Computed values

Ru(CH3O)F4 + CH3OH → Ru(CH3O)2F3 + HF TS (protolysis, gas phase), on the doublet potential energy surface
functional: ωB97X-D3(BJ)
remark: spin-contaminated
imaginary-mode wavenumber (magnitude): 475 cm⁻¹
overall charge on the first reactant's atoms by Hirshfeld (stockholder) partitioning: -0.06 e
net unpaired spin population on the atoms from the first reactant: 0.96

Al2O3 on In0.5Ga0.5As(001) (As-term.), As atom (bonded to 1 H at 1.51 Å, 1 As at 2.44 Å, 1 Ga at 2.50 Å and 1 In at 2.71 Å; bonded to the added H; 1.4 Å into the In0.5Ga0.5As from the interface) at a regular As-As bond with added 2 H (charge +2; 1.1 Å into the In0.5Ga0.5As from the interface) in a stack
functional: r²SCAN ΔSCF on HSE06 geometries
remark: atoms' shifts narrowly missed their lab check; one small model of the interface; the alloy is an ordered stand-in; atoms move off their sites
As 3d CLS vs. the mean BE in the defect-free In0.5Ga0.5As interior: 1.70 eV

Si2Ta (space group P6_222), free-standing (10-11) nanofilm (thickness 1.13 nm), 29 atomic planes, both surfaces truncated at the Si plane 0.67 Å above the next Si plane
functional: RPBE on rescaled r²SCAN geometries
Fermi-level DOS per atom: 0.479 states/(eV atom)

reaction NiCp(NO)* → Ni(Cp)* + NO* on Ni/Si-terminated NiSi(111) precovered with 2.6 H per nm², A = 1.16 nm²
functional: harmonic transition-state theory on optB88-vdW//rev-vdW-DF2
remark: the same calculation in rev-vdW-DF2 missed its lab check on clean surfaces' barriers; the layer rearranges into a higher form than its reference, and a lower one may exist; may be too fast, as any rise to the separated fragments isn't counted
log10 of the forward rate constant in s⁻¹ at 200 °C: 10.6
log10 of the forward rate constant in s⁻¹ at 300 °C: 11.0
log10 of the forward rate constant in s⁻¹ at 400 °C: 11.3
log10 γ (reaction probability per gas-phase collision with the surface, no blocking by the layer, 300 °C): 0.0